Computed values

M'-lutetium tantalate
functional: r2SCAN meta-GGA
shear modulus (Hill average): 75.84 GPa
Young's modulus (Hill average): 194.5 GPa
Poisson's ratio (Hill average): 0.282
longitudinal speed of sound in a polycrystal: 5.072 km/s
transverse speed of sound in a polycrystal: 2.793 km/s
elastic Debye temperature: 405.3 K

tetragonal SrAcO2I (I4mm)
functional: DFT (PBEsol)
shear modulus (Hill average): 17.20 GPa
Young's modulus (Hill average): 44.42 GPa
elastic constant C11: 92.08 GPa
elastic constant C12: 27.49 GPa
elastic constant C13: 17.07 GPa
elastic constant C33: 40.49 GPa

monoclinic BaAgBiSe3 (P21/m)
functional: DFT (PBEsol)
shear modulus (Hill average): 21.29 GPa
Young's modulus (Hill average): 54.32 GPa
Poisson's ratio (Hill average): 0.276
longitudinal speed of sound in a polycrystal: 3.175 km/s
transverse speed of sound in a polycrystal: 1.767 km/s

trigonal Ba5TaNb3O15 (P3m1)
functional: MACE-MPA-0 (machine-learned potential)
shear modulus (Hill average): 52.09 GPa
Young's modulus (Hill average): 134.8 GPa
highest zone-centre vibration of the computed cell: 809.4 cm⁻¹
energy of mixing from Ba5Ta4O15 and Ba5Nb4O15 in the P-3m1 structure: -3.363 meV/atom
Poisson's ratio (Hill average): 0.294
longitudinal speed of sound in a polycrystal: 5.287 km/s

trigonal Al3B3N3Sb2P (P31m)
functional: MACE-MPA-0 (machine-learned potential)
shear modulus (Hill average): 44.54 GPa
Young's modulus (Hill average): 115.1 GPa
highest zone-centre vibration of the computed cell: 696.7 cm⁻¹
energy of mixing from AlBNP and AlBNSb in the P3m1 structure: 6.964 meV/atom
Poisson's ratio (Hill average): 0.292
longitudinal speed of sound in a polycrystal: 5.933 km/s

tetragonal Ti5Co4Al (P4/mmm)
functional: EAM (force field)
remark: doubtful: it relaxed to a cell whose proportions differ from the given one's by over 8%
shear modulus (Hill average): 38.86 GPa
Young's modulus (Hill average): 105.1 GPa
elastic constant C11: 165.0 GPa
elastic constant C12: 75.41 GPa
elastic constant C13: 113.3 GPa
elastic constant C33: 136.6 GPa

monoclinic Cu2HgGeS3Te (Cm)
functional: DFT (PBEsol)
shear modulus (Hill average): 25.58 GPa
Young's modulus (Hill average): 68.45 GPa
Poisson's ratio (Hill average): 0.338
longitudinal speed of sound in a polycrystal: 4.152 km/s
transverse speed of sound in a polycrystal: 2.055 km/s
elastic Debye temperature: 247.4 K

rhombohedral IrPt3Sb8 (R-3)
functional: DFT (PBEsol)
shear modulus (Hill average): 51.87 GPa
Young's modulus (Hill average): 136.7 GPa
elastic constant C11: 192.0 GPa
elastic constant C12: 86.66 GPa
elastic constant C13: 98.48 GPa
elastic constant C33: 173.7 GPa

triclinic VSeSN3Cl2 (P-1)
functional: PET-OMat-S+D3(BJ) (machine-learned potential)
shear modulus (Hill average): 10.93 GPa
Young's modulus (Hill average): 27.11 GPa
highest zone-centre vibration of the computed cell: 987.0 cm⁻¹
energy of mixing from VS2N3Cl2 and VSe2N3Cl2 in the P-1 structure: -9.278 meV/atom
Poisson's ratio (Hill average): 0.240

orthorhombic ordered WSe0.5Te1.5 (Pmc21)
functional: rVV10
shear modulus (Hill average): 29.15 GPa
Young's modulus (Hill average): 71.01 GPa
Poisson's ratio (Hill average): 0.218

Fe3Co5Pt (Imm2)
functional: PET-OMat-S (machine-learned potential)
shear modulus (Hill average): 66.70 GPa
Young's modulus (Hill average): 175.3 GPa
highest zone-centre vibration of the computed cell: 267.3 cm⁻¹
Poisson's ratio (Hill average): 0.314
longitudinal speed of sound in a polycrystal: 4.888 km/s
transverse speed of sound in a polycrystal: 2.543 km/s

GaSn2As (I-42d)
functional: SevenNet-l3i5 (machine-learned potential)
shear modulus (Hill average): 6.85 GPa
Young's modulus (Hill average): 19.35 GPa
elastic constant C11: 47.47 GPa
elastic constant C12: 31.92 GPa
elastic constant C13: 32.04 GPa
elastic constant C33: 48.93 GPa

triclinic CoNi3Pt4 (P1)
functional: SevenNet-l3i5 (machine-learned potential)
shear modulus (Hill average): 69.27 GPa
Young's modulus (Hill average): 188.6 GPa
highest zone-centre vibration of the computed cell: 255.2 cm⁻¹
Poisson's ratio (Hill average): 0.361
longitudinal speed of sound in a polycrystal: 4.502 km/s
transverse speed of sound in a polycrystal: 2.099 km/s

monoclinic CsRbPbCd2Se4 (Cm)
functional: PET-OMAD-S+D3(BJ) (machine-learned potential)
shear modulus (Hill average): 16.22 GPa
Young's modulus (Hill average): 41.18 GPa
highest zone-centre vibration of the computed cell: 206.5 cm⁻¹
energy of mixing from Rb2PbCd2Se4 and Cs2PbCd2Se4 in the C2/m structure: 2.042 meV/atom
Poisson's ratio (Hill average): 0.269
longitudinal speed of sound in a polycrystal: 2.903 km/s

tetragonal ordered GaP0.8As0.2 (I-4m2)
functional: MACE-MPA-0 (machine-learned potential)
shear modulus (Hill average): 41.69 GPa
Young's modulus (Hill average): 106.3 GPa
elastic constant C11: 140.4 GPa
elastic constant C12: 38.05 GPa
elastic constant C13: 58.84 GPa
elastic constant C33: 117.1 GPa

CaZn2AlSi (Imm2)
functional: PET-OMat-S (machine-learned potential)
shear modulus (Hill average): 42.91 GPa
Young's modulus (Hill average): 105.2 GPa
Poisson's ratio (Hill average): 0.226
longitudinal speed of sound in a polycrystal: 5.502 km/s
transverse speed of sound in a polycrystal: 3.272 km/s
elastic Debye temperature: 406.2 K

tetragonal Mg2GePbP4 (I-4)
functional: DFT (PBEsol)
shear modulus (Hill average): 25.82 GPa
Young's modulus (Hill average): 67.84 GPa
elastic constant C11: 85.32 GPa
elastic constant C12: 48.26 GPa
elastic constant C13: 50.57 GPa
elastic constant C33: 77.43 GPa

rhombohedral CaGaBSnO6 (R3)
functional: DFT-LDA
shear modulus (Hill average): 51.18 GPa
Young's modulus (Hill average): 133.4 GPa
highest zone-centre vibration of the computed cell: 1130 cm⁻¹
Poisson's ratio (Hill average): 0.304
longitudinal speed of sound in a polycrystal: 6.168 km/s
transverse speed of sound in a polycrystal: 3.274 km/s

monoclinic Ga8Al2N4As5P (Pm)
functional: SevenNet-l3i5 (machine-learned potential)
shear modulus (Hill average): 27.30 GPa
Young's modulus (Hill average): 73.81 GPa
highest zone-centre vibration of the computed cell: 590.7 cm⁻¹
energy of mixing from Ga4AlN2P3 and Ga4AlN2As3 in the R3m structure: 5.116 meV/atom
Poisson's ratio (Hill average): 0.352
Vickers hardness (empirical estimate): 4.123 GPa

tetragonal SrCaRh2Ge2 (P4mm)
functional: PET-OMAD-S (machine-learned potential)
shear modulus (Hill average): 36.40 GPa
Young's modulus (Hill average): 89.13 GPa
elastic constant C11: 129.1 GPa
elastic constant C12: 48.80 GPa
elastic constant C13: 36.11 GPa
elastic constant C33: 49.39 GPa

tetragonal Y3CBi (P4/mbm)
functional: PET-OMAD-S (machine-learned potential)
remark: doubtful
shear modulus (Hill average): 55.73 GPa
Young's modulus (Hill average): 134.7 GPa
elastic constant C11: 170.3 GPa
elastic constant C12: 30.25 GPa
elastic constant C13: 30.02 GPa
elastic constant C33: 170.3 GPa

cubic MgYCu2 (Fm-3m)
functional: SevenNet-l3i5 (machine-learned potential)
shear modulus (Hill average): 23.79 GPa
Young's modulus (Hill average): 64.29 GPa
elastic constant C11: 102.6 GPa
elastic constant C12: 56.80 GPa
elastic constant C44: 24.39 GPa
Poisson's ratio (Hill average): 0.351

hexagonal Zr6BSb2 (P-62m)
functional: PET-OMat-S (machine-learned potential)
shear modulus (Hill average): 63.93 GPa
Young's modulus (Hill average): 161.8 GPa
elastic constant C11: 199.6 GPa
elastic constant C12: 71.74 GPa
elastic constant C13: 82.79 GPa
elastic constant C33: 162.8 GPa

AgHg2GaSe3S (Cm)
functional: r2SCAN meta-GGA
shear modulus (Hill average): 15.77 GPa
Young's modulus (Hill average): 43.03 GPa
energy of mixing from AgHg2GaSe4 and AgHg2GaS4 in the I-42m structure: 2.092 meV/atom
Poisson's ratio (Hill average): 0.364
longitudinal speed of sound in a polycrystal: 3.322 km/s
transverse speed of sound in a polycrystal: 1.535 km/s